We ran r2SCAN+rVV10 on Cs4CaGe3Br12 in Im-3m, cubic and found that its field gradient's asymmetry (Ge) is 0.00, its quadrupole coupling size (Ge) is 6.70 MHz and its highest NQR line (Ge) is 1.12 MHz.

We ran DFT-r2SCAN on CoMn2S4 in Fd-3m, cubic and found that its field gradient's asymmetry (S) is 0.00, its quadrupole coupling size (S) is 0.394 MHz and its highest NQR line (S) is 0.197 MHz.